DFT results

HgCrBr3 (mercury chromium bromide) (#148) | r²SCAN+U+rVV10 | chromium site moment: 2.93 μ_B | bromine site moment: -0.06 μ_B